* N dangling bond backed by two Si in which O replaces the N, near the interface of Si2N2O on Si(001), 0.4 Å into the amorphous Si2N2O from interface 1: HISS (remark: one site in one model; a metastable level in HSE06; the same calculation in HSE06 missed its lab check) E(+2/+1) − E_V, with E_V of Si 0.68 eV